Calculated properties

Cu(Me-amd) adsorbed on Al-terminated θ-CuAl2(001) precovered with 6.8 CH3 per nm², 1.46 nm² cell, Me-amd: N,N'-dimethylacetamidinate by optB88-vdW//rev-vdW-DF2 (remark: the same calculation in rev-vdW-DF2 missed its lab check on clean surfaces; the surface itself rearranges; the layer rearranges into a higher form than its reference, and a lower one may exist) → ΔE_ads (negative for stable adsorption) -3.53 eV
RuO4 on aminated monoclinic HfO2(001) bearing 3.8 nm⁻² bridging NH2 and 3.8 nm⁻² bridging OH, 0.95 intact molecules per nm² by RPBE-D3//r²SCAN+rVV10 (remark: not checked against measurements; the surface is metastable, as it has a lower form) → binding energy to the surface (negative if bound) -0.65 eV
CH4 adsorbed on Si-terminated NbSi2(10-12) precovered with 7.8 CH3 per nm², 1.53 nm² cell by rev-vdW-DF2 (remark: this method missed its lab check on clean surfaces; the surface itself rearranges; may include a further rebuilding of the surface) → ΔE_ads (negative for stable adsorption) -0.15 eV, change in adsorption energy relative to the clean surface (positive = weaker binding) -0.01 eV
Rh(MeCp)(chd) adsorbed on Rh(211) precovered with 7.9 O per nm², 1.78 nm² cell, chd: 1,3-cyclohexadiene by optB88-vdW//rev-vdW-DF2 (remark: the same calculation in rev-vdW-DF2 missed its lab check on clean surfaces; the layer rearranges into a higher form than its reference, and a lower one may exist; an adsorbate's ring lies on the surface, and has nearly left its metal) → ΔE_ads (negative for stable adsorption) -1.22 eV
Si2H6 adsorbed on the CO-precovered Si-terminated Mo3Si(110) surface (3.0 CO/nm²), lateral cell area: 1.35 nm² by rev-vdW-DF2 (remark: this method missed its lab check on clean surfaces; an adsorbate has partly split) → ΔE_ads (negative for stable adsorption) -1.72 eV, change in adsorption energy relative to the clean surface (positive = weaker binding) 0.00 eV
hexafluorobutadiene adsorbed on bare bixbyite Y2O3(111), coverage 0.52 per nm², intact by ωB97M-V//r²SCAN+rVV10 (remark: not checked against measurements; at best metastable, as a reacted form is lower in r2SCAN+rVV10) → binding energy to the surface (negative if bound) -3.15 eV
HBr adsorbed on tetragonal MoSi2(110) with mixed Mo/Si termination by r²SCAN+rVV10//rev-vdW-DF2 (remark: the same calculation in rev-vdW-DF2 missed its lab check) → ΔE_ads (negative for stable adsorption) -0.63 eV
O3(ads) on bare α-phase Al2O3(1-102), 0.82 intact molecules per nm² by rev-vdW-DF2//r²SCAN+rVV10 (remark: the gap nearly closes, so it's sensitive to the cell and method) → binding energy to the surface (negative if bound) -1.23 eV
atom of chlorine bound to the silicon-terminated (111) face of NiSi2 already covered with 1.7 PF3 units per square nanometer, lateral cell area: 1.15 nm² by RPBE//rev-vdW-DF2 (remark: the same calculation in rev-vdW-DF2 missed its lab check on clean surfaces; an adsorbed state may be short-lived) → ΔE_ads (negative for stable adsorption) -3.33 eV, change in adsorption energy relative to the clean surface (positive = weaker binding) -0.11 eV
C2H6 adsorbed on bare θ-TaN(0001), ending in Ta, coverage 1.12 per nm², intact by rev-vdW-DF2 (remark: the same calculation in r2SCAN+rVV10 missed its lab check; the surface is metastable, as it has a lower form) → binding energy to the surface (negative if bound) -0.20 eV
MgCp2 adsorbed on GaN(0001), with OH on three in four of the top Ga atoms and H2O on the rest, coverage 0.95 per nm², intact by RPBE-D3//r²SCAN+rVV10 (remark: not checked against measurements; partly dissociated, with a bond stretched by over 18%; the gap nearly closes, so it's sensitive to the cell and method; the slab has an unscreened polarization field; the surface is metastable, as it has a lower form; a bond of the surface opens) → binding energy to the surface (negative if bound) -1.02 eV
Ti(OiPr)4 adsorbed on Si0.5Ge0.5(100), with OH on each dimer's Si and H on its Ge, on alternate sides of the row, 0.41 intact molecules per nm² by rev-vdW-DF2//r²SCAN+rVV10 (remark: not checked against measurements; one random arrangement of the alloy) → binding energy to the surface (negative if bound) -1.19 eV
atomic N adsorbed on bare 4H-SiC(11-20), adsorbate surface density 0.93 × 10¹⁸ m⁻² by r²SCAN+rVV10 (remark: this method missed its lab check; a bond of the surface opens) → binding energy to the surface (negative if bound) -4.46 eV, E_ads (vs. ½ N2) 0.34 eV
CH3-precovered Mo(110) (7.1 CH3 per nm²) with adsorbed MoOF4, lateral cell area: 1.12 nm² by RPBE//rev-vdW-DF2 (remark: the same calculation in rev-vdW-DF2 missed its lab check on clean surfaces; the layer rearranges into a higher form than its reference, and a lower one may exist) → ΔE_ads (negative for stable adsorption) 0.61 eV
CH3CHNCH3(ads) on NiAl(100) with Al termination by RPBE//rev-vdW-DF2 (remark: the same calculation in rev-vdW-DF2 missed its lab check) → ΔE_ads (negative for stable adsorption) -1.40 eV, ΔEf (vs. CH4(g), NH3(g), H2(g)) 2.40 eV
Al(N(CH3)2)2F adsorbed on the Al/Ru-terminated RuAl(110) surface by RPBE//rev-vdW-DF2 (remark: the same calculation in rev-vdW-DF2 missed its lab check) → ΔE_ads (negative for stable adsorption) -1.18 eV, formation energy (reference states: Al(s), CH4(g), NH3(g), HF(g), H2(g)) 1.80 eV